Calculated properties

TaTiRu2 in P4/mmm, No. 123, (100)-plane biaxial strain: -3%
functional: PBEsol
unit-cell edge length c: 6.067 Å
ρ_calc: 12.32 g/cm3
mean distance to the closest neighbouring atom: 2.653 Å
distance from titanium to the closest atom in its first coordination shell: 2.641 Å
longest Ti bond length in the first coordination shell: 2.641 Å
strain along the (100) plane normal: 4.520 %